DFT results

* monoclinic ordered Cs0.5Rb0.5ScO2 in Pc, #7, (1 0 1) facet: r²SCAN+rVV10 γ_surf 1.0 J/m²
* triclinic ordered Hf0.5Ti0.5O2 in P-1, #2, (0 0 1) facet: RPBE (remark: relaxed again to a volume 10% larger than its try's) H adsorption energy (RPBE) 0.99 eV
* LaCuZn in Pnma, (101) surface: r²SCAN (remark: on (101), with the saddle 0.40 eV below the gas) DFT-r2SCAN reaction barrier for N2 dissociation starting from the free molecule and clean surface 0.00 eV
* orthorhombic Zn27Ir18Ru19Mo16 in Amm2, #38: r²SCAN magnetic moment 0.0 μB per atom
* cubic AlZnPd2 in Fm-3m, #225, (1 1 1) facet: r²SCAN vacuum work function 4.4 eV
* orthorhombic Be3Zn2Ge2Si3N10 in Pmc21, #26: HSE06 volume 9 Å³/atom
* tetragonal Ti3SrSiN2 in P4/nmm, #129: r²SCAN ρ_calc 4.33 g/cc, energy relative to the most stable decomposition products 71 meV atom⁻¹, cohesive energy of the solid 5.63 eV/atom, density of states at the Fermi energy 0.61 per eV per atom
* monoclinic Mo4Sn3PbO16 in Pm, #6: r²SCAN modulus of elasticity in shear 14 GPa, Young's modulus E 33 GPa
* tetragonal Sn2Pd2TiSc in P-4m2, #115, (2 1 0) facet: LDA γ_surf 1.7 J/m²
* CoGeTeO6 in P-421m: r²SCAN+U ρ_calc 6.23 g/cc, density of states at the Fermi energy 0.058 per eV per atom
* tetragonal Zr2KN3 in I4/mmm, #139, neutral vacancy on the nitrogen sublattice, N-rich growth conditions: PBEsol defect formation energy 3.2 eV
* monoclinic Ti3B8O6N8 in P21, #4: HSE06 calculated band gap 3.0 eV
* orthorhombic TlNi5Pr12 in Immm, #71: r²SCAN (remark: 4f moments left out) magnetic moment 0.0 μB per atom
* triclinic MgTiSnO10As2 in P-1, #2: r²SCAN+rVV10 volume 13 Å³/atom
* rhombohedral Co8CuLi7C32O32 in R3m, #160: r²SCAN volume 17 Å³/atom
* tetragonal PdLiH in P4/mmm, #123: r²SCAN+rVV10 magnetic moment 0.0 μB per atom
* triclinic NiMgSb2O7 in P-1, #2: r²SCAN+U E_f -1.8 eV/atom
* monoclinic La7O15 in Cm, #8: r²SCAN ρ_calc 5.81 g/cc, energy relative to the most stable decomposition products 47 meV atom⁻¹, cohesive energy of the solid 6.14 eV/atom
* Li2Mg27Zn8Hf2O40 in P1: HSE06 calculated band gap 4.4 eV
* CaY2Te4 in R-3m: HSE06 calculated band gap 1.7 eV
* inverse spinel cadmium orthostannate in Imma, #74: r²SCAN ρ_calc 6.90 g/cc, energy relative to the most stable decomposition products 27 meV atom⁻¹, cohesive energy of the solid 3.89 eV/atom
* Sr4CuO2(O2)3 in Cc, (111) surface: r²SCAN+U+rVV10 γ_surf 0.8 J/m²
* tetragonal LiCa6CoSe8O24 in I-4, #82: r²SCAN+U B0 46 GPa
* antiperovskite InLa3O in Pm-3m, #221: r²SCAN+rVV10 volume 26 Å³/atom
* CdZnAs4 in P21/c, (100) surface: r²SCAN ionization potential 4.4 eV
* monoclinic Nb4Ti2N3Cl6 in C2/m, #12: r²SCAN+D4 B0 51 GPa
* triclinic ReTi2Cu6Cs3Te4Se8 in P1, #1: r²SCANh E_f -0.8 eV/atom
* kurnakovite (MgB3O3(OH)5·5H2O): r²SCAN+rVV10 ρ_calc 1.94 g/cc, energy relative to the most stable decomposition products -3 meV atom⁻¹, cohesive energy of the solid 4.49 eV/atom; vs experiment: density = 1.8 g/cm³ (kurnakovite)
* monoclinic BiBaCl5 in C2/c, #15: DD-r²SCANH with spin-orbit coupling DD-r²SCANH direct–fundamental gap difference Eg,dir − Eg 0.00 eV
* monoclinic Zr7Hf8BiO32 in Cm, #8: r²SCAN E_f -3.6 eV/atom
* LiSr3AlSb2Se2 in P21/c: r²SCAN electronic contribution to the dielectric constant from r2SCAN 6.75
* orthorhombic Au5MgBa3 in Pnma, #62: r²SCAN ρ_calc 9.20 g/cc, energy relative to the most stable decomposition products 24 meV atom⁻¹, cohesive energy of the solid 3.52 eV/atom, density of states at the Fermi energy 0.44 per eV per atom